First-principles data

* reaction RuCp2* → Ru(Cp)* + (Cp)* on Al-terminated RuAl(100): r2SCAN+rVV10//rev-vdW-DF2 (remark: the same calculation in rev-vdW-DF2 missed its lab check; the saddle is mainly another motion than the bond's breaking) forward barrier E_a,fwd, referenced to the adsorbed reactant 1.97 eV, apparent activation energy relative to the gas-phase reactant 1.36 eV
* 180-degree domain wall on (10-10) in R3c-phase LiNbO3, X wall with the lattice strained -3% along both directions normal to the polar axis: DFT (PBEsol) (remark: not checked against measurements) DW energy 182 mJ/m², DW migration barrier (whole wall, one step) 33.4 mJ/m², polarization jump across the domain wall 174.4 μC/cm²
* K–Sn pair (neutral atoms, isolated), vs. E_cm, classical scattering on the repulsive part of V(r), lowest state found: scalar-relativistic r2SCAN (remark: not checked against measurements) momentum transfer cross-section σ_mt at a collision energy of 100 eV 4.68 Å², momentum transfer cross-section σ_mt at a collision energy of 300 eV 2.73 Å², momentum transfer cross-section σ_mt at a collision energy of 1000 eV 1.40 Å², momentum transfer cross-section σ_mt at a collision energy of 3000 eV 0.692 Å²
* amorphous InGaZnO4 generated with a cooling rate of 270 K/ps, Zn atom (neighbours O at 1.93, 1.94, 1.98 and 2.02 Å; nearest metal In at 2.93 Å; 3.76 Å from the defect) at an O vacancy (charge +2; the missing O was bonded to 2 In and 2 Zn; nearest metals Zn at 1.6 Å, Zn at 1.9 Å, In at 2.5 Å, In at 2.6 Å and Ga at 3.0 Å): HSE06 on r2SCAN geometries (remark: such values missed their lab check; a learned potential made the glass; includes a lasting rearrangement of the glass) C_Q(⁶⁷Zn) 25.6 MHz, asymmetry parameter η of the electric field gradient tensor 0.28